Calculated properties

| Compound | Symmetry | Method | Result |
|---|---|---|---|
| monoclinic ZrSnGe2O7 | C2 | r2SCAN meta-GGA | electric field gradient V_zz at Ge 4.30 ×10²¹ V/m²; η of the EFG at Ge 0.38; Ge quadrupolar coupling constant C_Q (absolute value) 20.4 MHz; maximum germanium nuclear quadrupole resonance (NQR) frequency 3.36 MHz |
| tetragonal SrAg2Sn2 | P4/nmm | r2SCAN meta-GGA | interband contribution to ε_2 at 0.5 eV 53; interband contribution to ε_2 at 0.75 eV 33; interband contribution to ε_2 at 1 eV 32; interband contribution to ε_2 at 1.25 eV 18; interband contribution to ε_2 at 1.5 eV 10; interband contribution to ε_2 at 2 eV 6.3 |
| monoclinic Li5TaO5 | C2/c | HSE06 hybrid DFT | theoretical direct gap E_g^dir 5.57 eV; theoretical E_g^SOC 5.50 eV; theoretical lowest direct energy gap with spin–orbit effects 5.56 eV |
| MgNiGe2O6 | P21/c | r2SCAN+U | m*_h,∥c 2.3 m0; effective hole mass parallel to b 18 m0 |